DFT results

| Formula | Symmetry | System | Functional | Result |
|---|---|---|---|---|
| orthorhombic Cd1 Se1 Te4 Zn4 | Imm2 | - | rev-vdW-DF2 | directionally averaged hole effective mass (harmonic mean) 0.176 m₀ |
| tetragonal Al1 Cu5 P1 | P4/mmm | neutral aluminum vacancy, periodic cell with 28 atoms | DFT (LDA) | DOS within ~0.4 eV of E_F 0.314 states/eV per atom |